Simulation summary

compound & system & theory & remark & adsorbate-induced VL shift vs. the surface before adsorption [eV] \\
\hline
α-cristobalite SiO2(101) with 4.9 single silanols per nm² & adsorbed product of the step O-H* + WF6 → O-WF5* + HF, coverage 0.61 per nm² & r2SCAN on r2SCAN+rVV10 geometries & the product may have lower forms & 0.22 \\
clean AlN(101̄0) slab & intact adsorbed SiMe3(NMe2), coverage 1.08 per nm² & r2SCAN on r2SCAN+rVV10 geometries & at best metastable, as a reacted form is lower & -1.00 \\
am-InGaZnO₄ with a surface OH concentration of 6.9 per nm² & intact adsorbed CO, coverage 0.86 per nm² & r2SCAN on r2SCAN+rVV10 geometries & one small patch, and a learned potential made the glass; the surface is metastable, as it has a lower form; at best metastable, as a reacted form is lower; a bond of the surface opens & 0.35 \\
pristine (0001) facet of β-phase Si₃N₄ & intact adsorbed pyridine, coverage 0.67 per nm² & r2SCAN on r2SCAN+rVV10 geometries & the surface is metastable, as it has a lower form & -0.45 \\
bare Si(100), with buckled dimers (p(2×2)) & intact adsorbed BuSH, coverage 0.85 per nm² & r2SCAN on r2SCAN+rVV10 geometries & - & -0.86 \\
clean MgO(100) slab & intact adsorbed aniline, coverage 0.71 per nm² & r2SCAN on r2SCAN+rVV10 geometries & - & -0.36 \\
clean α-Al₂O₃(0001) slab & adsorbed product of the step SiMe2(NMe2)2 → SiMe2(NMe2)* + NMe2*, coverage 0.73 per nm² & r2SCAN on r2SCAN+rVV10 geometries & the product may have lower forms & -0.05 \\
clean (1̄11) face of HfO₂ in the monoclinic phase & reacted H2O (split into OH (on Hf) and H (on O)), coverage 0.76 per nm² & r2SCAN on r2SCAN+rVV10 geometries & other products may be lower & -0.09 \\